Crystal  Case  Theory  Remark  Reaction energy ΔEr (EFS − EIS) [eV]
•As(Ga2As) dangling bond near the Al2O3/GaAs(001) interface with As termination  1.6 Å into the GaAs from interface 2, the lower As-terminated (001) face of GaAs against Al2O3, total charge 0, reaction: As-H + H′2 → As-H′ + HH′  RPBE  one path at one site in one model; an end point may not be fully relaxed; the path dips below its end; not checked against measurements  0.00
a Si dangling bond (backed by two Si and one O) near the interface of Al2O3 on Si(001)  0.6 Å into the Si from interface 2, the lower (001) face of Si against Al2O3, total charge 0, reaction: Si• + HF → Si-F + H  RPBE  one path at one site in one model; the released atom ends up bonded, not free; an end point may not be fully relaxed; the path dips below its start; not checked against measurements  -0.67
Si dangling bond (three C back bonds) near the interface of SiO2 with the polar faces of 4H-SiC  0.8 Å into the 4H-SiC from interface 1, the Si face, (0001), of 4H-SiC against SiO2, total charge 0, reaction: Si• + H2S → Si-SH + H  LC-ωPBE  one path at one site in one model; not checked against measurements  1.56
an O vacancy near the interface of orthorhombic HfO2(100) on amorphous SiO2  5.8 Å into the orthorhombic HfO2 from interface 1, total charge 0, reaction: among the atoms of the O vacancy + H2, a step that breaks Hf-H and forms Hf-H and Hf-H  RPBE  one path at one site in one model; the start was held apart, and is no minimum; not checked against measurements  -0.74
Ge_2O≡Ge dangling bond near the Ge(001)/HfO2 interface  0.4 Å into the Ge from interface 2, the lower (001) face of Ge against HfO2, total charge -1, reaction: Ge-H + H in a bond of the channel → bare Ge + H2  HSE  one path at one site in one model; the bonds that change differ from those named; may include a change elsewhere in the stack; the reactants have a lower arrangement; the products have a lower arrangement; not checked against measurements  -0.61
oxygen vacancy near the HfSiO4/Si(001) interface  2.7 Å into the amorphous HfSiO4 from interface 1, the upper (001) face of Si against HfSiO4, total charge 0, reaction: the O vacancy + H2 → 2 H on its cations  HSE  one path at one site in one model; an end point may not be fully relaxed; the path dips below its end; the end differs between HSE06 and r2SCAN; not checked against measurements  -0.77
arsenic dangling bond backed by one indium and two gallium atoms in the vicinity of the Al2O3/In0.5Ga0.5As(110) interface  1.1 Å into the In0.5Ga0.5As from interface 2, the lower (110) face of In0.5Ga0.5As against Al2O3, total charge 0, reaction: As-H → bare As + H on a nearby anion  r²SCAN  one path at one site in one model; an end point may not be fully relaxed; the path dips below its start; not checked against measurements  0.17